DFT results

Compound; Symmetry; System; Theory; Result
GeSiO4; C2; +4.5% uniaxial strain along [001]; DFT-r2SCAN; "density ρ 2.779 g/cm^3; average nearest-neighbor distance ⟨d_NN⟩ 1.658 Å; shortest Si–neighbor distance in the first coordination shell 1.616 Å; longest Si bond length in the first coordination shell 1.625 Å; strain averaged over the two transverse directions -2.618 %"
AgZn₂Sr; P4/mmm, tetragonal; -; DFT-PBEsol; "density ρ 6.532 g/cm^3; average nearest-neighbor distance ⟨d_NN⟩ 2.827 Å; a 3.436 Å; unit-cell edge length c 7.024 Å; mean bond length between the Zn site and its 13 nearest neighbours 3.118 Å"